{"compound": "PdCuZnAl", "system": "(110) thin film, about 11 Å thick, with Sn for the outermost Al", "method": "DFT-PBEsol", "theoretical VBM–CBM gap [eV]": 0.00}
{"compound": "Fe4CoPt2Ni", "space_group": "P4mm, No. 99", "system": "(110) slab, 5.7 Å film", "method": "DFT (r2SCAN)", "DOS near EF (about ±0.2 eV) [states/eV per atom]": 0.653, "highest spin magnetic moment among all atomic sites [μ_B]": 3.440}
{"compound": "iron tetraboride", "space_group": "P63/mmc, No. 194", "system": "Ga at the B position (GaB) (7-fold site), 1 in 32", "method": "DFT (r2SCAN)", "remark": "doubtful", "substitutional energy [eV]": 2.49}
{"compound": "Ti6N", "space_group": "P-31m", "system": "neutral N vacancy, 28-atom cell, N-rich", "method": "hybrid DFT (HSE06)", "remark": "doubtful: it includes the strain energy of another functional's geometry", "ΔEf [eV]": 4.34}